Calculated properties

We ran PBE on a Ge-for-As substitution in In4As3P [P-43m, cubic] (site fraction 1/12) (remark: doubtful) and found that its substitution energy is 1.18 eV.
When a Ga-for-Al substitution (next to 8 Al, 2 Ti and 2 W) in Al6WTi [C2/m, monoclinic] (site fraction 1/18) is calculated with SevenNet-0 (machine-learned potential) (remark: doubtful: it relaxed to a cell whose proportions differ from the given one's by over 8%), the substitution energy is 0.18 eV.